Computed values

Q: What does r2SCAN+U give for Ca₂RhPuO₆ (P2₁/c)?
A: The 2p orbital population per O atom (occupied states) is 4.9 and the centre of gravity of the occupied O 2p states with respect to the top of the valence band is -3.57 eV.

Q: What does r2SCAN+rVV10 give for C12H12Cl4N2O2Pu (P-1)?
A: The 5f orbital population per Pu atom (occupied states) is 4.9, the centre of gravity of the occupied Pu 5f states with respect to the top of the valence band is -1.69 eV, the 2p orbital population per C atom (occupied states) is 2.7, the centre of gravity of the occupied C 2p states with respect to the top of the valence band is -4.83 eV, the 2p orbital population per O atom (occupied states) is 4.1 and the centre of gravity of the occupied O 2p states with respect to the top of the valence band is -3.33 eV.

Q: What does r²SCAN give for W₂NiB₂ (Immm)?
A: The 5d orbital population per W atom (occupied states) is 4.9, the centroid of the occupied W 5d PDOS (EF = 0) is -3.98 eV, the 3d orbital population per Ni atom (occupied states) is 8.7, the centroid of the occupied Ni 3d PDOS (EF = 0) is -3.06 eV, the 2p orbital population per B atom (occupied states) is 2.6 and the centroid of the occupied B 2p PDOS (EF = 0) is -5.42 eV.

Q: What does r2SCAN+rVV10 give for C₉H₉N₃O₆RbS₂V (P-1)?
A: The 4p orbital population per Rb atom (occupied states) is 6.0, the centre of gravity of the occupied Rb 4p states with respect to the top of the valence band is -9.33 eV, the 3d orbital population per V atom (occupied states) is 3.1, the centre of gravity of the occupied V 3d states with respect to the top of the valence band is -3.38 eV, the 2p orbital population per C atom (occupied states) is 2.6 and the centre of gravity of the occupied C 2p states with respect to the top of the valence band is -5.32 eV.

Q: What does r²SCAN give for Rh3SnTe5 (P2/m)?
A: The 5s orbital population per Te atom (occupied states) is 1.8, the centroid of the occupied Te 5s PDOS (EF = 0) is -12.34 eV, the 5p orbital population per Te atom (occupied states) is 4.0 and the centroid of the occupied Te 5p PDOS (EF = 0) is -4.17 eV.

Task: estimate the r²SCAN result for CsKSnF₆ (P312).
Answer: 5p orbital population per Sn atom (occupied states) 0.7, centre of gravity of the occupied Sn 5p states with respect to the top of the valence band -2.34 eV, 2p orbital population per F atom (occupied states) 5.7 and centre of gravity of the occupied F 2p states with respect to the top of the valence band -0.85 eV

Task: estimate the r²SCAN result for Y₄Rh₃In (P4/mmm).
Answer: 5p orbital population per In atom (occupied states) 2.4 and centroid of the occupied In 5p PDOS (EF = 0) -2.21 eV

Q: What does r²SCAN give for AgAu₃ (Cmmm)?
A: The 4d orbital population per Ag atom (occupied states) is 9.9, the centroid of the occupied Ag 4d PDOS (EF = 0) is -4.66 eV, the 5d orbital population per Au atom (occupied states) is 9.8 and the centroid of the occupied Au 5d PDOS (EF = 0) is -4.33 eV.

Q: What does r²SCAN give for V₂Pd₈Au (C2/m)?
A: The 3d orbital population per V atom (occupied states) is 3.7, the centroid of the occupied V 3d PDOS (EF = 0) is -2.08 eV, the 4d orbital population per Pd atom (occupied states) is 9.3, the centroid of the occupied Pd 4d PDOS (EF = 0) is -2.95 eV, the 5d orbital population per Au atom (occupied states) is 9.7 and the centroid of the occupied Au 5d PDOS (EF = 0) is -4.27 eV.

Q: What does r²SCAN give for Ba₄Pt₂Ag₅ (P2/m)?
A: The 5p orbital population per Ba atom (occupied states) is 6.0, the centroid of the occupied Ba 5p PDOS (EF = 0) is -13.86 eV, the 5d orbital population per Pt atom (occupied states) is 9.4, the centroid of the occupied Pt 5d PDOS (EF = 0) is -2.57 eV, the 4d orbital population per Ag atom (occupied states) is 9.9 and the centroid of the occupied Ag 4d PDOS (EF = 0) is -4.73 eV.

Task: estimate the r²SCAN result for K3CuSn4 (Pmmn).
Answer: 3p orbital population per K atom (occupied states) 6.0, centre of gravity of the occupied K 3p states with respect to the top of the valence band -14.92 eV, 3d orbital population per Cu atom (occupied states) 9.8, centre of gravity of the occupied Cu 3d states with respect to the top of the valence band -2.42 eV, 5s orbital population per Sn atom (occupied states) 1.6 and centre of gravity of the occupied Sn 5s states with respect to the top of the valence band -6.29 eV

Q: What does r²SCAN give for mullite-type Al₈O₅(BO₄)(BO₃)₃?
A: The 3p orbital population per Al atom (occupied states) is 0.7, the centre of gravity of the occupied Al 3p states with respect to the top of the valence band is -4.63 eV, the 2p orbital population per B atom (occupied states) is 1.0, the centre of gravity of the occupied B 2p states with respect to the top of the valence band is -5.43 eV, the 2p orbital population per O atom (occupied states) is 5.1 and the centre of gravity of the occupied O 2p states with respect to the top of the valence band is -3.64 eV.

Q: What does r²SCAN give for LiHoGe (P-62m)?
A: The 5d orbital population per Ho atom (occupied states) is 2.0, the centroid of the occupied Ho 5d PDOS (EF = 0) is -2.12 eV, the 4s orbital population per Ge atom (occupied states) is 1.4, the centroid of the occupied Ge 4s PDOS (EF = 0) is -8.10 eV, the 4p orbital population per Ge atom (occupied states) is 3.5 and the centroid of the occupied Ge 4p PDOS (EF = 0) is -1.79 eV.

Task: estimate the r²SCAN result for LaYNi₁₀ (Pmmm).
Answer: 5d orbital population per La atom (occupied states) 2.6, centroid of the occupied La 5d PDOS (EF = 0) -2.91 eV, 4f orbital population per La atom (occupied states) 0.3, centroid of the occupied La 4f PDOS (EF = 0) -1.85 eV, 4d orbital population per Y atom (occupied states) 2.3 and centroid of the occupied Y 4d PDOS (EF = 0) -2.84 eV

Q: What does r2SCAN+U give for Li5VO4 (P-1)?
A: The 3d orbital population per V atom (occupied states) is 3.2, the centre of gravity of the occupied V 3d states with respect to the top of the valence band is -2.28 eV, the 2p orbital population per O atom (occupied states) is 5.3 and the centre of gravity of the occupied O 2p states with respect to the top of the valence band is -3.54 eV.

Task: estimate the r²SCAN result for Pt₂InBi (P-6m2).
Answer: 6s orbital population per Bi atom (occupied states) 1.8, centroid of the occupied Bi 6s PDOS (EF = 0) -11.04 eV, 6p orbital population per Bi atom (occupied states) 3.0 and centroid of the occupied Bi 6p PDOS (EF = 0) -3.81 eV

Task: estimate the r²SCAN result for Co3Ir (Pmm2).
Answer: 3d orbital population per Co atom (occupied states) 7.7, centroid of the occupied Co 3d PDOS (EF = 0) -2.67 eV, 5d orbital population per Ir atom (occupied states) 8.0 and centroid of the occupied Ir 5d PDOS (EF = 0) -3.64 eV

Q: What does r2SCAN+U+rVV10 give for KTl₂MoCl₆ (R-3m)?
A: The 3p orbital population per K atom (occupied states) is 6.0, the centre of gravity of the occupied K 3p states with respect to the top of the valence band is -12.28 eV, the 6s orbital population per Tl atom (occupied states) is 1.9, the centre of gravity of the occupied Tl 6s states with respect to the top of the valence band is -3.35 eV, the 6p orbital population per Tl atom (occupied states) is 0.7 and the 4d orbital population per Mo atom (occupied states) is 4.5.

Q: What does r²SCAN give for Sc₃MgAl₁₂ (P4/mmm)?
A: The 3d orbital population per Sc atom (occupied states) is 2.2, the centroid of the occupied Sc 3d PDOS (EF = 0) is -2.16 eV, the 3p orbital population per Al atom (occupied states) is 2.2 and the centroid of the occupied Al 3p PDOS (EF = 0) is -3.74 eV.

Task: estimate the r2SCAN+U result for InVMo₂O₈ (P-3m1).
Answer: 5s orbital population per In atom (occupied states) 1.9, centre of gravity of the occupied In 5s states with respect to the top of the valence band -1.77 eV, 5p orbital population per In atom (occupied states) 0.4, centre of gravity of the occupied In 5p states with respect to the top of the valence band -4.39 eV, 3d orbital population per V atom (occupied states) 3.0 and centre of gravity of the occupied V 3d states with respect to the top of the valence band -2.44 eV

Q: What does r2SCAN+U give for Rb₂KPuO₅ (Immm)?
A: The 4p orbital population per Rb atom (occupied states) is 5.9, the centre of gravity of the occupied Rb 4p states with respect to the top of the valence band is -9.76 eV, the 3p orbital population per K atom (occupied states) is 6.0, the centre of gravity of the occupied K 3p states with respect to the top of the valence band is -12.47 eV, the 6d orbital population per Pu atom (occupied states) is 1.7 and the centre of gravity of the occupied Pu 6d states with respect to the top of the valence band is -3.09 eV.

Q: What does r²SCAN give for K3LiRhO4 (C2/c)?
A: The 3p orbital population per K atom (occupied states) is 5.9, the centre of gravity of the occupied K 3p states with respect to the top of the valence band is -12.82 eV, the 4d orbital population per Rh atom (occupied states) is 7.0, the centre of gravity of the occupied Rh 4d states with respect to the top of the valence band is -3.24 eV, the 2p orbital population per O atom (occupied states) is 5.1 and the centre of gravity of the occupied O 2p states with respect to the top of the valence band is -2.01 eV.

Q: What does r2SCAN+U give for iron(II) titanate (P1)?
A: The 3d orbital population per Fe atom (occupied states) is 6.1, the centre of gravity of the occupied Fe 3d states with respect to the top of the valence band is -3.47 eV, the 3d orbital population per Ti atom (occupied states) is 1.9, the centre of gravity of the occupied Ti 3d states with respect to the top of the valence band is -4.67 eV, the 2p orbital population per O atom (occupied states) is 5.0 and the centre of gravity of the occupied O 2p states with respect to the top of the valence band is -4.14 eV.

Task: estimate the r²SCAN result for TiCoNiIn (F-43m).
Answer: 3d orbital population per Ti atom (occupied states) 2.9, centroid of the occupied Ti 3d PDOS (EF = 0) -2.15 eV, 3d orbital population per Co atom (occupied states) 7.8, centroid of the occupied Co 3d PDOS (EF = 0) -2.42 eV, 3d orbital population per Ni atom (occupied states) 8.8 and centroid of the occupied Ni 3d PDOS (EF = 0) -2.42 eV

Task: estimate the r2SCAN+rVV10 result for Fr₅AgSb₂ (R-3m).
Answer: 4d orbital population per Ag atom (occupied states) 9.9, centre of gravity of the occupied Ag 4d states with respect to the top of the valence band -4.14 eV, 5s orbital population per Sb atom (occupied states) 1.8, centre of gravity of the occupied Sb 5s states with respect to the top of the valence band -7.83 eV, 5p orbital population per Sb atom (occupied states) 4.6 and centre of gravity of the occupied Sb 5p states with respect to the top of the valence band -0.77 eV

Task: estimate the r²SCAN result for Fe₂Pt (Pnma).
Answer: 3d orbital population per Fe atom (occupied states) 6.6, centroid of the occupied Fe 3d PDOS (EF = 0) -3.01 eV, 5d orbital population per Pt atom (occupied states) 9.1 and centroid of the occupied Pt 5d PDOS (EF = 0) -3.93 eV

Q: What does r²SCAN give for TaNb6Sn (Pm-3)?
A: The 5p orbital population per Sn atom (occupied states) is 2.9 and the centroid of the occupied Sn 5p PDOS (EF = 0) is -3.23 eV.

Q: What does r2SCAN+rVV10 give for Ca₃AsP (C2/c)?
A: The 4s orbital population per As atom (occupied states) is 1.8, the centre of gravity of the occupied As 4s states with respect to the top of the valence band is -9.19 eV, the 4p orbital population per As atom (occupied states) is 5.0, the centre of gravity of the occupied As 4p states with respect to the top of the valence band is -1.05 eV, the 3p orbital population per P atom (occupied states) is 5.0 and the centre of gravity of the occupied P 3p states with respect to the top of the valence band is -1.14 eV.

Q: What does r2SCAN+rVV10 give for Hg2SeS (I-42d)?
A: The 5d orbital population per Hg atom (occupied states) is 10, the centroid of the occupied Hg 5d PDOS (EF = 0) is -6.64 eV, the 4p orbital population per Se atom (occupied states) is 5.0, the centroid of the occupied Se 4p PDOS (EF = 0) is -2.53 eV, the 3p orbital population per S atom (occupied states) is 5.0 and the centroid of the occupied S 3p PDOS (EF = 0) is -2.97 eV.

Task: estimate the r2SCAN+rVV10 result for silver bismuth telluride (R-3m).
Answer: 4d orbital population per Ag atom (occupied states) 9.9, centroid of the occupied Ag 4d PDOS (EF = 0) -4.24 eV, 6s orbital population per Bi atom (occupied states) 2.0, centroid of the occupied Bi 6s PDOS (EF = 0) -11.07 eV, 6p orbital population per Bi atom (occupied states) 2.6 and 5s orbital population per Te atom (occupied states) 1.9

Task: estimate the r²SCAN result for Ac(CN₂)F (Cmcm).
Answer: 6d orbital population per Ac atom (occupied states) 1.0, centre of gravity of the occupied Ac 6d states with respect to the top of the valence band -4.08 eV, 5f orbital population per Ac atom (occupied states) 0.4, centre of gravity of the occupied Ac 5f states with respect to the top of the valence band -3.56 eV, 2p orbital population per C atom (occupied states) 1.9 and centre of gravity of the occupied C 2p states with respect to the top of the valence band -4.97 eV

Task: estimate the r²SCAN result for BaPt₂InGa (P4/nmm).
Answer: 5p orbital population per Ba atom (occupied states) 5.9, centroid of the occupied Ba 5p PDOS (EF = 0) -13.35 eV, 5d orbital population per Pt atom (occupied states) 9.1, centroid of the occupied Pt 5d PDOS (EF = 0) -3.15 eV, 5s orbital population per In atom (occupied states) 1.3 and centroid of the occupied In 5s PDOS (EF = 0) -5.55 eV